- low-density non-crystalline InGaZnO<sub>4</sub> (mass density 5.24 g/cm³), O atom (bonded to 1 In, 1 Ga and 1 Zn; 3.65 Å from the defect) at an O vacancy (charge +2; the missing O was bonded to 2 Ga and 1 Zn; nearest metals Zn at 2.8 Å, Ga at 3.0 Å, Ga at 3.1 Å, Ga at 3.1 Å and Zn at 3.1 Å): DFT-r2SCAN (remark: such values missed their lab check; a learned potential made the glass; includes a lasting rearrangement of the glass) quadrupole coupling C_Q of ¹⁷O 6.31 MHz, field-gradient asymmetry η 0.13